compound, symmetry, system, method, remark, result
Ir2AlGaO8, "Imm2, #44", -, r²SCAN, -, ρ 8.431 g/cm³; average nearest-neighbor distance ⟨dNN⟩ 1.898 Å; a-axis lattice constant 6.296 Å; length of lattice vector b 6.297 Å; unit-cell parameter c 6.053 Å; mean Ga–neighbor distance (6 nearest neighbors) 1.960 Å
Ir2CoZn, "I-4m2, #119", "(100)-oriented surface, 7.4 Å thick layer", HSE12s, doubtful, work function φ 4.62 eV
Te2Se, "R3m, #160", "2D sheet, 1-layer slab", r2SCAN+D3(BJ), -, directional harmonic mean hole mass ⟨1/mh*⟩⁻¹ 0.619 m₀
MnAg3Se4, "I-42m, #121", "(100)-oriented surface, 11.7 Å thick layer", r2SCAN+rVV10, -, work function φ 5.79 eV
V2MoB4, Immm, -, HSE12s, -, computed band gap Eg 0.00 eV
tin(IV) oxide (SnO2), "Pnma, #62", "H_i^× center, O-rich environment, 48 atoms per supercell", r²SCAN, -, ΔEf -0.12 eV
Co4Cu, R-3m, "(10-11) surface, 6.4 Å film", PBEsol, -, magnetic moment per atom 1.38 μ_B/atom
Sn4GeTe5, "C2/m, #12", "Sn_Te^× center (site 2 of 3), calculated in a cell of 30 atoms", HSE06, -, computed highest occupied to lowest unoccupied eigenvalue gap 0.000 eV